DFT results

DFT (PBEsol) gives AlCaNaH6 (space group F-43m, #216) a volume of 9.8 Å³/atom. DFT (PBEsol) gives TiCuF6 (space group Fm-3m, #225) a bulk modulus B of 94 GPa.